Calculations on a Zn atom (bonded to 5 O; 3.47 Å from the defect) at interstitial H (charge -1; as a hydroxyl; nearest metals Zn at 2.5 Å, Zn at 2.6 Å, In at 2.6 Å, In at 2.8 Å and Ga at 2.9 Å) in amorphous-phase InGaZnO4 with LAK on r2SCAN geometries (remark: such values missed their lab check; a learned potential made the glass; metals trap two of the electrons, and in HSE06 such forms are almost never as stable as charge +1; includes a lasting rearrangement of the glass) yield a quadrupole coupling C_Q of ⁶⁷Zn of 18.3 MHz.